{"formula": "B2 RhAl", "sg": "Pm-3m", "xc": "DFT-PBEsol", "atomic volume [Å³/atom]": 13.3}
{"formula": "YGaPSb", "sg": "Pmm2", "xc": "rSCAN", "density of states N(E) averaged over approximately EF ± 0.2 eV [states/eV per atom]": 0.306, "average Fermi velocity [10⁵ m/s]": 3.923}
{"formula": "LiInO2 (lithium indium oxide)", "sg": "P4/nmm, No. 129", "xc": "r²SCAN+D3(BJ)", "remark": "doubtful: it includes the strain energy of another functional's geometry", "formation enthalpy [eV per atom]": -1.84}
{"formula": "AlGa4AsPSb3", "sg": "P1, No. 1", "xc": "DFT-HSE06", "computed electronic band gap [eV]": 0.96}
{"formula": "PtHfS4", "sg": "P2/m, No. 10", "xc": "r²SCAN+D3(BJ)", "directionally averaged hole effective mass (harmonic mean) [m_e]": 0.675}
{"formula": "FeMgO2", "sg": "R-3m, No. 166", "xc": "DFT-PBEsol", "atomic volume [Å³/atom]": 9.5}
{"formula": "2H-CuScO2", "case": "-1.2% isotropic strain within the (10-10) plane", "xc": "DFT-r2SCAN", "frequency of the lowest Γ-point optical mode (negative values denote imaginary frequencies) [1/cm]": 45.64}
{"formula": "PdNi3Mn4", "sg": "Im-3m, No. 229", "xc": "MACE-MPA-0 (machine-learned potential)", "atomic volume [Å³/atom]": 13.3}